Within RPBE, O substituting for N at the Σ13 (510)[001] symmetric tilt grain boundary in rock-salt TiN (one solute atom per 0.91 nm²) (remark: not checked against measurements) is found to have an E_seg at the most stable segregation site, relative to a substitutional site in bulk TiN (negative if bound) of -0.41 eV.